Task: estimate the PBE result for wurtzite CdTe in P63mc.
Answer: average electron effective mass 0.06 m_e
Experimentally, CdTe (zincblende, F-43m) has an electron mass of 0.1 m_e.

Task: estimate the rev-vdW-DF2 result for Ge2Y2Te5 in P-3m1 (-1.5% uniaxial strain along [1-100], other dimensions held).
Answer: average electron effective mass 0.25 m_e

Q: What does PBEsol give for an atomically thin sheet of cesium fluoride (CsF)?
A: The average electron effective mass is 0.82 m_e.

Task: estimate the PBEsol result for InGaO3 in Cm.
Answer: average electron effective mass 0.19 m_e

Task: estimate the r²SCAN+D4 result for In3GaSe4 in P3m1.
Answer: average electron effective mass 0.11 m_e

Q: What does WC give for SrPbZrHfO6 in I-4 (remark: doubtful)?
A: The average electron effective mass is 0.48 m_e.

Task: estimate the MS2 result for ScAlP2 in P3m1 (on the lattice of GaAlP2).
Answer: average electron effective mass 0.72 m_e

Task: estimate the PBEsol result for Pb2ZrSnO6 in P4mm (-2.25% biaxial strain in the (100) plane).
Answer: average electron effective mass 0.32 m_e

Q: What does SCAN give for Se3Cl2 in P21/c ([100] axis strained by +2.4%, remaining dimensions unchanged)?
A: The average electron effective mass is 0.97 m_e.

Task: estimate the RPBE result for In3AlN4 in Cm (-0.75% biaxial strain in the (001) plane).
Answer: average electron effective mass 0.07 m_e

Task: estimate the r²SCAN+rVV10 result for manganese dioxide (MnO2) in P42nm (pressurized to 4 GPa).
Answer: average electron effective mass 1.23 m_e

Q: What does PBEsol give for AlBN2 in P-4m2 (ε_biax = -2% in the (100) plane)?
A: The average electron effective mass is 0.42 m_e.

Task: estimate the AM05 result for Sr2ZrSnO6 in P4/mmm (remark: doubtful).
Answer: average electron effective mass 0.39 m_e

Q: What does PBEsol give for SnSiO4 in I-4 (in the unit cell of GeSiO4)?
A: The average electron effective mass is 0.53 m_e.

Task: estimate the r²SCAN result for GaAl2N3 in Immm (under uniaxial strain of -0.8% in the [100] direction).
Answer: average electron effective mass 0.39 m_e

Q: What does rSCAN give for Ga3AlP4 in Amm2 (pressurized to 3 GPa) (remark: doubtful)?
A: The average electron effective mass is 0.49 m_e.

Task: estimate the LDA result for B1 lithium chloride.
Answer: average electron effective mass 0.42 m_e

Q: What does PW91 give for 3C-silicon carbide in F-43m (under uniaxial strain of +2% in the [110] direction)?
A: The average electron effective mass is 0.30 m_e.
Experiment gives unstrained SiC (3C, F-43m) an electron mass of 0.32 m_e (conductivity).

Task: estimate the r²SCAN+rVV10 result for LaLuGa2O6 in I-42m.
Answer: average electron effective mass 0.82 m_e

Task: estimate the PBEsol result for Ruddlesden–Popper Li2SrNb2O7 in I4/mmm (remark: doubtful: the differences between the cells may be largely numerical noise or rounding).
Answer: average electron effective mass 0.41 m_e

Task: estimate the PBEsol result for Hf2Si3C5 in P3m1.
Answer: average electron effective mass 0.73 m_e

Q: What does PBE give for orthorhombic MgSiN2 in Pna21 (-1% uniaxial strain along [100])?
A: The average electron effective mass is 0.35 m_e.

Task: estimate the PBEsol result for Ge3Si3N8 in P-6 (ε_biax = +3% in the (0001) plane).
Answer: average electron effective mass 0.34 m_e

Task: estimate the PBE result for InGa2N3 in I-4m2.
Answer: average electron effective mass 0.07 m_e